First-principles data

## Au8AgZn6 (space group R-3, rhombohedral), (10-11) surface, 11.9 Å film
PBEsol results
remark: doubtful: the cells may differ in a second way, such as a distortion that only some of them made, so their differences needn't come from the stated change
E_surf: 0.68 J m-2

## Cu3NbS3Se (space group R3m), Mg substituting for Cu, 1 in 12
r2SCAN results
total magnetization of the cell: 1 μ_B
maximum atom-resolved spin moment: 0.286 μ_B

## Li2BaAs2 (space group I4/mmm, tetragonal)
PBEsol results
calculated VBM–CBM gap: 0.00 eV

## MgAgBi (space group P4/nmm, tetragonal), (001) surface, 20.6 Å film
HSE06 results
remark: doubtful: it includes the strain energy of another functional's geometry
E_surf: 0.30 J m-2

## Ta2W (space group P-3m1, trigonal), (10-10) surface, 7.9 Å film
PET-OMat-S (machine-learned potential) results
E_surf: 2.87 J m-2

## MnV3Cr3Ru (space group Pmmm)
r2SCAN results
remark: doubtful: a missing or small moment may come from starting with too little spin, or none
cell volume per atom: 12.1 Å³/atom

## SrPdIn (space group P-62m, hexagonal), (10-10) surface, 19.6 Å film
LDA results
work function Φ: 2.82 eV

## SrScSb (space group P4/nmm, tetragonal)
PET-OMat-S (machine-learned potential) results
G_VRH: 22.35 GPa
VRH-averaged elastic modulus E: 55.95 GPa
elastic stiffness constant C11: 66.02 GPa
elastic stiffness constant C12: 29.39 GPa
elastic stiffness constant C13: 23.25 GPa
elastic stiffness constant C33: 56.19 GPa

## cobalt sesquiselenide (Co2Se3) (space group R-3c, rhombohedral)
SevenNet-0 (machine-learned potential) results
compression modulus: 104 GPa

## La3Te4 (space group I-43d), Cl substituting for Te, 1 in 16
r2SCAN+SOC results
remark: doubtful: it includes the strain energy of another functional's geometry
substitution energy: -0.52 eV

## PdGa3 (space group Cmcm, orthorhombic), (100) surface, 8.5 Å film
HSE06 results
calculated VBM–CBM gap: 0.00 eV

## Sc2SbSe (space group P-6m2, hexagonal), (11-20) surface, 3.9 Å film
mBEEF results
work function Φ: 4.34 eV

## Sb2SSeTe, neutral sulfur vacancy (V_S) (site 1 of 2) in a sheet, 20-atom cell
HSEsol results
E_vac − E_VBM: 4.57 eV

## HfZr2Ti5N4 (space group Pmm2, orthorhombic)
PBEsol results
average DOS within approximately ±0.4 eV of the Fermi level: 0.530 states/eV per atom

## Ti6CrGa5 (space group Immm, orthorhombic), (001) surface, 18.0 Å film
PBEsol results
average DOS within approximately ±0.2 eV of the Fermi level: 0.941 states/eV per atom

## Ta3Mo5 (space group Im-3m), neutral Mo vacancy (next to 8 Mo), 32-atom cell, Mo-rich
r2SCAN+SOC results
energy of formation: 4.72 eV

## ordered PbSe0.5Te0.5 (space group P4/nmm, tetragonal), neutral tellurium vacancy (V_Te), 32-atom cell, from the pure elements
LDA results
energy of formation: 1.95 eV

## Ta3Nb4CN6 (space group P3m1, trigonal)
r2SCAN results
unit-cell parameter a: 2.960 Å
c lattice constant: 20.13 Å

## SrHf2N3 (space group C2/m, monoclinic), phosphorus replacing nitrogen (P_N) (4-fold site), 1 in 15
HSE06 results
remark: doubtful: it includes the strain energy of another functional's geometry
substitution energy: 2.52 eV

## magnesium tetraboride (MgB4) (space group Pnma, orthorhombic), fluorine replacing boron (F_B) (4-fold site), 1 in 32
r2SCAN results
unit-cell parameter a: 5.635 Å
lattice constant b: 4.391 Å
c lattice constant: 7.343 Å
mean distance between the dopant and its 4 nearest neighbours: 2.040 Å
volume change per atom: 2.252 %

## MgNbPt2 (space group P4/mmm, tetragonal), (110) surface, 6.1 Å film
r2SCAN+SOC results
average DOS within approximately ±0.2 eV of the Fermi level: 0.520 states/eV per atom

## MoIr2 (space group I41/amd), (001) surface, 11.5 Å film
HLE17 results
average DOS within approximately ±0.2 eV of the Fermi level: 0.995 states/eV per atom

## Ti3AgAl4 (space group P2/m, monoclinic), tungsten replacing titanium (W_Ti) (next to 8 Al and 4 Ti), 16.7% W
PBEsol results
average DOS within approximately ±0.4 eV of the Fermi level: 0.636 states/eV per atom

## cubic stannic oxide (space group Pa-3, cubic), phosphorus replacing tin (P_Sn), 1 in 8
SCAN+rVV10 results
substitution energy: 2.25 eV